Calculated properties

| formula | space group | method | result |
|---|---|---|---|
| In$_2$Pt$_9$W | P4/mmm, No. 123 | r2SCAN | V$_{zz}$ at the W nucleus 1.99 ×10²¹ V/m²; W quadrupolar asymmetry parameter η$_Q$ 0.00 |
| Cl$_{10}$La$_6$Os | P$\bar{1}$, No. 2 | r²SCAN+rVV10 | V$_{zz}$ at the Os nucleus 88.4 ×10²¹ V/m²; Os quadrupolar asymmetry parameter η$_Q$ 0.19; modulus of the osmium nuclear quadrupole coupling e²Qq/h 1839 MHz; highest nuclear quadrupole resonance frequency of osmium 925 MHz |